crystal  system  functional  remark  result
an isolated pair of neutral Na and Ru atoms  lowest electronic state found, relative to the separate atoms  scalar-relativistic ωB97M-V  not checked against measurements  interatomic potential at 1.1 Å 53.38 eV; interatomic potential at 1.2 Å 34.50 eV; interatomic potential at 1.3 Å 21.90 eV; interatomic potential at 1.4 Å 14.02 eV; interatomic potential at 1.5 Å 9.129 eV; interatomic potential at 1.6 Å 6.100 eV
sulfur–xenon neutral-atom pair in isolation  pair energy minus the sum of the isolated-atom energies, lowest state found  scalar-relativistic CCSD(T)  not checked against measurements  interatomic potential at 0.9 Å 242.6 eV; interatomic potential at 1 Å 166.3 eV; interatomic potential at 1.1 Å 115.0 eV; interatomic potential at 1.2 Å 78.95 eV; interatomic potential at 1.3 Å 53.40 eV; interatomic potential at 1.4 Å 35.59 eV
krypton–palladium neutral-atom pair in isolation  pair energy minus the sum of the isolated-atom energies, lowest state found  scalar-relativistic CCSD(T)  not checked against measurements  interatomic potential at 0.45 Å 3398.6 eV; interatomic potential at 0.5 Å 2430.2 eV; interatomic potential at 0.6 Å 1351.2 eV; interatomic potential at 0.7 Å 811.8 eV; interatomic potential at 0.8 Å 501.1 eV; interatomic potential at 0.9 Å 307.1 eV
chromium–yttrium neutral-atom pair in isolation  pair energy minus the sum of the isolated-atom energies, lowest state found  scalar-relativistic PBE0  not checked against measurements  interatomic potential at 0.6 Å 885.7 eV; interatomic potential at 0.7 Å 522.6 eV; interatomic potential at 0.8 Å 304.9 eV; interatomic potential at 0.9 Å 180.4 eV; interatomic potential at 1 Å 110.7 eV; interatomic potential at 1.1 Å 67.89 eV
nitrogen–selenium neutral-atom pair in isolation  pair energy minus the sum of the isolated-atom energies, lowest state found  scalar-relativistic MP2  not checked against measurements; less sure, as one determinant describes the pair poorly  interatomic potential at 0.6 Å 287.2 eV
beryllium–barium neutral-atom pair in isolation  pair energy minus the sum of the isolated-atom energies, lowest state found  scalar-relativistic PBE0  not checked against measurements  interatomic potential at 0.125 Å 10144.6 eV; interatomic potential at 0.15 Å 7407.3 eV; interatomic potential at 0.2 Å 4333.9 eV; interatomic potential at 0.25 Å 2709.6 eV; interatomic potential at 0.3 Å 1791.4 eV; interatomic potential at 0.35 Å 1248.7 eV
aluminum–indium neutral-atom pair in isolation  pair energy minus the sum of the isolated-atom energies, lowest state found  scalar-relativistic r2SCAN  not checked against measurements  interatomic potential at 1.8 Å 3.499 eV; interatomic potential at 2 Å 0.633 eV; interatomic potential at 2.2 Å -0.753 eV; interatomic potential at 2.4 Å -1.324 eV
oxygen–tin neutral-atom pair in isolation  pair energy minus the sum of the isolated-atom energies, lowest state found  scalar-relativistic r2SCAN  not checked against measurements  interatomic potential at 1.1 Å 37.97 eV; interatomic potential at 1.2 Å 20.29 eV; interatomic potential at 1.3 Å 9.030 eV; interatomic potential at 1.4 Å 2.114 eV; interatomic potential at 1.5 Å -1.961 eV; interatomic potential at 1.6 Å -4.209 eV
an isolated pair of neutral H and Br atoms  lowest electronic state found, relative to the separate atoms  scalar-relativistic CCSD(T)  not checked against measurements  interatomic potential at 0.6 Å 47.65 eV; interatomic potential at 0.7 Å 26.21 eV; interatomic potential at 0.8 Å 13.27 eV; interatomic potential at 0.9 Å 5.499 eV; interatomic potential at 1 Å 0.908 eV; interatomic potential at 1.1 Å -1.725 eV
magnesium–zirconium neutral-atom pair in isolation  pair energy minus the sum of the isolated-atom energies, lowest state found  scalar-relativistic CCSD(T)  not checked against measurements  interatomic potential at 2 Å 3.412 eV; interatomic potential at 2.2 Å 1.742 eV; interatomic potential at 2.6 Å 0.361 eV
neon–gold neutral-atom pair in isolation  pair energy minus the sum of the isolated-atom energies, lowest state found  scalar-relativistic r2SCAN  not checked against measurements  interatomic potential at 0.6 Å 660.0 eV; interatomic potential at 0.7 Å 385.7 eV; interatomic potential at 0.8 Å 235.2 eV; interatomic potential at 0.9 Å 146.9 eV; interatomic potential at 1 Å 92.91 eV; interatomic potential at 1.1 Å 59.38 eV
cobalt–nickel neutral-atom pair in isolation  pair energy minus the sum of the isolated-atom energies, lowest state found  scalar-relativistic MP2  not checked against measurements; far from CCSD(T), as second order isn't enough  interatomic potential at 1.2 Å 21.74 eV
cobalt–tellurium neutral-atom pair in isolation  pair energy minus the sum of the isolated-atom energies, lowest state found  scalar-relativistic Hartree-Fock  not checked against measurements  interatomic potential at 2.2 Å 0.316 eV
an isolated pair of neutral Be and O atoms  lowest electronic state found, relative to the separate atoms  scalar-relativistic Hartree-Fock  not checked against measurements  interatomic potential at 1.2 Å -1.388 eV
zinc–tellurium neutral-atom pair in isolation  pair energy minus the sum of the isolated-atom energies, lowest state found  scalar-relativistic ωB97M-V  not checked against measurements  interatomic potential at 0.3 Å 9489.2 eV; interatomic potential at 0.35 Å 6378.6 eV; interatomic potential at 0.4 Å 4492.1 eV; interatomic potential at 0.45 Å 3189.0 eV; interatomic potential at 0.5 Å 2272.2 eV; interatomic potential at 0.6 Å 1243.0 eV
hydrogen–iron neutral-atom pair in isolation  pair energy minus the sum of the isolated-atom energies, lowest state found  scalar-relativistic Hartree-Fock  not checked against measurements  interatomic potential at 0.05 Å 5226.7 eV; interatomic potential at 0.07 Å 3311.8 eV; interatomic potential at 0.1 Å 1964.1 eV; interatomic potential at 0.125 Å 1388.6 eV; interatomic potential at 0.15 Å 1031.7 eV; interatomic potential at 0.2 Å 621.5 eV